Calculated properties

Within scalar-relativistic Hartree-Fock, a system of two uncharged Ti atoms in free space (lowest electronic state found, relative to the separated-atom limit) (remark: not checked against measurements) is found to have a pair potential V(r) at r = 0.5 Å of 948.2 eV, a pair potential V(r) at r = 0.6 Å of 544.8 eV, a pair potential V(r) at r = 0.7 Å of 300.6 eV, a pair potential V(r) at r = 0.8 Å of 177.3 eV, a pair potential V(r) at r = 0.9 Å of 114.0 eV and a pair potential V(r) at r = 1 Å of 72.68 eV.
Within transition-state theory on rev-vdW-DF2//r2SCAN+rVV10, tetrakis(ethylmethylamido)hafnium adsorbed on a full inhibitor layer of aniline (bound by aniline → C6H6N* + ½ H2; 1.9 per nm²), less one molecule per cell, on clean Ru(0001) (cell footprint 1.57 nm², gas pressure set to 10 Pa) (remark: not checked against measurements; with estimated vibrations) is found to have a log10 of the equilibrium fractional coverage of the molecular (non-dissociated) precursor state at 250 °C, ignoring its reactions of 0.0.
the gas-phase reaction Sc(tBu)3 → Sc(tBu)2 + tBu was studied in a collision-limit estimate on ωB97M-V//PBE0-D3(BJ) (remark: not checked against measurements), where its log10 of an upper bound on the high-pressure rate constant in s⁻¹ at 200 °C equals -7.9, its log10 of an upper bound on the high-pressure rate constant in s⁻¹ at 300 °C equals -3.0 and its log10 of an upper bound on the high-pressure rate constant in s⁻¹ at 400 °C equals 0.5.
Within r2SCAN+rVV10, a van der Waals stack of 3 WSe2 monolayers in AbA/BcB/AbA registry (stacking listed bottom to top, anions in uppercase, symmetric dual-gate doping, electronic temperature 300 K, fixed atomic positions) (remark: not checked against measurements) is found to have a fraction of carriers in layer 1 from the bottom at an electron density of 1×10¹³ cm⁻² of 0.31, a fraction of carriers in layer 2 from the bottom at an electron density of 1×10¹³ cm⁻² of 0.37, a fraction of carriers in layer 3 from the bottom at an electron density of 1×10¹³ cm⁻² of 0.31, a fraction of carriers in layer 1 from the bottom at an electron density of 3×10¹³ cm⁻² of 0.34, a fraction of carriers in layer 2 from the bottom at an electron density of 3×10¹³ cm⁻² of 0.31 and a fraction of carriers in layer 3 from the bottom at an electron density of 3×10¹³ cm⁻² of 0.34.
a rutile TiO2/SiO2 (101) superlattice (repeated bilayer of 2 and 1 cation planes, free of stress, P21/c structure, ideal rutile basis, constant-strain monodomain values at 0 K) was studied in DFT-LDA (remark: the same calculation in r2SCAN+rVV10 missed its lab check; undoped rutile TiO2 comes out much too soft), where its lowest eigenvalue of ε(0) equals 30.4, its middle eigenvalue of ε_static equals 35.5 and its maximum principal static relative permittivity equals 44.4.
The Au(Si)-Al(Si) associate in diamond cubic Si (Fd-3m) (charge +1, spin 1/2, about Cs symmetry, nucleus: Al with 3 Si at 2.42 to 2.44 Å and 1 Au at 2.56 Å, part of the defect, 3.98 Å from the atom with the most spin) was studied in r2SCAN on HSE06 geometries, where its aluminum-27 nuclear quadrupole coupling eQV_zz/h equals 16.6 MHz and its Voronoi spin population of the atom equals 0.014 electrons.
Ni(Si) in zinc-blende Si0.5Ge0.5 (ordered compound, not a random alloy, M_tot(q = +1) = 1 μB, M_tot(q = 0) = 2 μB) was studied in HSE06 hybrid DFT (remark: the same atoms are lower as another defect; the spin is unsure; from an extrapolated curve; such values missed their lab check), where its relaxation energy in charge state +1, from the equilibrium geometry of charge state 0 equals 0.05 eV and its dimensionless Huang–Rhys coupling constant S for the defect relaxing in charge state +1 from its charge 0 geometry equals 3.6.
Within DFT (PBEsol), polar o-HfO2 co-doped on the cation sublattice with Al (6.25%) and Nb (6.25%) ((001) thin film under 0% epitaxial strain, equal biaxial, one Hf28Al2Nb2O64 SQS supercell, single-domain, Cartesian 1 along the longest lattice vector of the polar cell, 3 along +P with fluorite as the zero of polarization) (remark: not checked against measurements) is found to have an elastic tensor component C11 of 338 GPa, an elastic tensor component C22 of 385 GPa, an elastic tensor component C33 of 386 GPa, an elastic tensor component C23 of 129 GPa, an elastic tensor component C13 of 100 GPa and an elastic tensor component C12 of 129 GPa.
The reaction Si-H + HBr → Si-Br + H2 of one molecule with one Si-H bond in amorphous SiN:H network in which H makes up 20% of the atoms (Si44N62H26 cell) (one site selected as typical, initial bond length 1.48 Å, attacked Si linked to 1 H and 3 N, leaving-group H to 1 Si) was studied in r2SCAN+rVV10 (remark: this method missed its lab check on reaction energies; the glass is a bond-switching model), where its energy of reaction (referenced to the free gas and pristine glass, with the byproduct desorbed to the gas phase, negative when favorable) equals -0.08 eV.
Within ωB97M-V/SMD//B3LYP-D4, the etch reaction of Ge(GeH3)(OH)2-GeH3 with NH4⁺/HF2⁻ (germanium cluster model, Ge-Ge bond breaking, aqueous) (explicit solvation by 3 extra waters, 1 molar etchant in preassociated form, associative channel, distinct from the lowest channel identified) (remark: this method missed its lab check; ωB97M-V's barriers for Ge and SiGe are far above those from measured etch rates) is found to have a Gibbs free energy barrier at 25 °C (largest rise from the reactants or any preceding minimum) of 125.8 kJ mol⁻¹.
Within B3LYP-D4/C-PCM, the second transition state in the aqueous cleavage of the Si-H bond of SiH(SiH3)2-H (a cluster model of silicon) by water (4 further explicit waters, in pure water, associative path; at this point: Si-H breaks and 2 H transfers) is found to have a silicon–hydrogen separation along the bond to the leaving group of 1.695 Å and a magnitude of the imaginary frequency ν‡ of 497 cm^-1.
Co on In's site in zinc-blende InSb (F-43m) was studied in DD-RSH-CAM (remark: this charge state isn't settled), where its nearest-neighbour Co–Sb distance, charge state -1 equals 2.70 Å and its displacement of Co from the lattice site in charge state -1 equals 0.07 Å.